DFT results

[DFT-PBEsol] CoRh2Se4 (Fd-3m): bulk modulus = 131 GPa
[DFT-PBEsol] BaRhZn2 (R3m, No. 160): lowest zone-center optical phonon frequency (negative if imaginary) = 41.65 cm^-1
[PET-OMat-S (machine-learned potential)] V2Ir3Pt3 (P-6m2, No. 187), Fe dopant on a vanadium site (site 2 of 2), 1 in 6: substitution energy = 1.6 eV
[DFT (r2SCAN)] MnAu5Cu (P4/mmm, No. 123), neutral Cu vacancy, 28-atom cell: average nearest-neighbor outward relaxation at the defect site = -0.090 Å, largest host-atom relaxation distance = 0.092 Å